DFT results

aqueous [Sb(H3SiO4)(OH)2], trigonal pyramidal, singlet, ligand bound by 1 O, protonated at O ×3; ligand, in any protonation state: silicate
functional: ωB97M-V/SMD//B3LYP-D4 with no outer waters
HOMO energy: -10.394 eV
E(LUMO) (may correspond to a diffuse state): 0.668 eV
continuum solvation energy: -142.5 kJ mol⁻¹
dipole moment μ: 11.89 D

aqueous species Co(C₂H₇O₇P₂)(H₂O)₄²⁺, octahedral, singlet, ligand bound by 2 phosphoryl O, protonated at alcohol O and phosphoryl O ×3; ligand, in any protonation state: 1-hydroxyethane-1,1-diphosphonate
functional: ωB97M-V/SMD//B3LYP-D4 with no outer waters
HOMO energy: -10.735 eV
E(LUMO) (may correspond to a diffuse state): -1.255 eV
continuum solvation energy: -883.8 kJ mol⁻¹
μ about the COM: 13.55 D